Simulation summary

Co3Ni (space group P63/mmc), at 8 GPa / optB86b-vdW+SOC (remark: doubtful: it includes the strain energy of another functional's geometry) / relative enthalpy ΔH vs. the P6̄m2 polymorph: -19.74 meV atom⁻¹